compound & case & theory & remark & result \\
\hline
amorphous SiO$_2$ with 4.1 OH per 100 Å² of surface & reaction O-H* + HfCpCl3 → O-Hf(C5H5)Cl2* + HCl (HfCpCl3 = trichloro(cyclopentadienyl)hafnium) at a full inhibitor layer of acetic acid (bound by AcOH + OH* → C2H3O2* + H2O; 3.4 per nm²), less one molecule per cell,, lateral cell area 1.45 nm², under 10 Pa of gas & transition-state theory on r2SCAN+rVV10 & not checked against measurements; one patch of a glass that a learned potential made; the slab has a lower form; with estimated vibrations & log10 of the desorption rate constant of the gaseous product in s⁻¹ at 250 °C 11.9; log10 of the reactive sticking probability at 250 °C -2.6 \\
NH$_2$/NH-terminated amorphous Si$_3$N$_4$ (4.3 NH$_2$/nm², 4.3 NH/nm²) & reaction N-H* + HBpin → N-B(pin)* + H2 (HBpin = pinacolborane), lateral cell area 1.16 nm², under 10 Pa of gas & transition-state theory on rev-vdW-DF2//r2SCAN+rVV10 & not checked against measurements; its edge-sharing tetrahedra may be unusually reactive; one patch of a glass that a learned potential made; the slab has a lower form & log10 of the desorption rate constant of the gaseous product in s⁻¹ at 250 °C 12.5 \\
amorphous Al2O3 with 7.2 OH per nm² & reaction O-H* + MoOF4 → O-MoOF3* + HF at a full inhibitor layer of (dimethylamino)trimethylsilane (bound by SiMe3(NMe2) + H* → SiC3H9* + C2H7N; 2.7 per nm²), 1.11 nm² cell, gas at 10 Pa & transition-state theory on r2SCAN+rVV10 & not checked against measurements; one patch of a glass that a learned potential made; the slab has a lower form; with estimated vibrations & log10 of the desorption rate constant of the gaseous product in s⁻¹ at 400 °C 12.3; log10 of the reactive sticking probability at 400 °C -6.4 \\